At the PBEsol level, MgHg7O8 in No. 8 shows an average electron effective mass of 0.59 m_0. At the r2SCAN+rVV10 level, In2BAl2N5 in I-4m2 shows an average electron effective mass of 0.21 m_0. According to HISS, KBiF6 in No. 148 has an average electron effective mass of 1.11 m_0. At the rVV10 level, C16H4Cl4N4 in P-1 shows an average electron effective mass of 4.02 m_0. At the r2SCAN+rVV10 level, LaYO2Te in No. 107 shows an average electron effective mass of 4.55 m_0. According to HSE06, alpha-B in R-3m (+2.4% biaxial strain in the (11-20) plane) has an average electron effective mass of 0.58 m_0. Measurements on unstrained B (β-rhombohedral, R-3m) find an electron mass of 4.5 m_e. At the PBEsol+D4 level, C3H3BrO2 in No. 36 shows an average electron effective mass of 3.67 m_0. At the PBEsol level, Sr2Al2O5 in P4/mmm shows an average electron effective mass of 0.44 m_0. At the PBEsol level, Cd2AlNS2 in No. 36 (with the lattice vectors of Zn2AlNS2) shows an average electron effective mass of 0.24 m_0. According to LDA, BaMgF4 in Cmcm (+1% uniaxial strain along [010]) has an average electron effective mass of 0.49 m_0. According to r2SCAN, ZrTi2SnS8 in No. 156 has an average electron effective mass of 1.08 m_0. According to rev-vdW-DF2, Al4TeSe2S in No. 156 has an average electron effective mass of 0.47 m_0. At the r2SCAN level, SrYF5 in Immm shows an average electron effective mass of 0.63 m_0. According to rVV10, CH8N4O4S in No. 2 (remark: doubtful: the cell isn't fully relaxed) has an average electron effective mass of 4.89 m_0. According to N12, Sr4GeTeSe4 in No. 87 (remark: doubtful) has an average electron effective mass of 0.16 m_0. At the r2SCAN level, GdYO4 in No. 12 (C2/m-type order, 64% pairs of dissimilar atoms) (remark: doubtful) shows an average electron effective mass of 2.11 m_0. According to HSE06, elpasolite Cs2NaInCl6 has an average electron effective mass of 0.44 m_0. According to GLLB-SC, Rb2InGaAs2O in No. 8 (at p = 4 GPa) has an average electron effective mass of 0.31 m_0. According to r2SCAN, Ga3Al2P4Sb in No. 44 ((001)-plane biaxial strain: +3%) has an average electron effective mass of 0.22 m_0. At the LDA level, CSe2 in No. 62 shows an average electron effective mass of 1.23 m_0. According to HSE06, wurtzite CdSe in P63mc (+4.5% shear strain between [11-20] and [0001]) has an average electron effective mass of 0.11 m_0. Measurements on unstrained CdSe (P63mc) find an electron mass of 0.13 m_e (mean value). At the r2SCAN+rVV10 level, C5H12Se4 in No. 82 shows an average electron effective mass of 1.15 m_0. At the r2SCAN level, B6As5Sb in No. 8 ((001)-plane biaxial strain: -2%) shows an average electron effective mass of 0.29 m_0. At the HSE06 level, cubic CaSiO3 perovskite in No. 221 (at p = 9 GPa) shows an average electron effective mass of 0.40 m_0.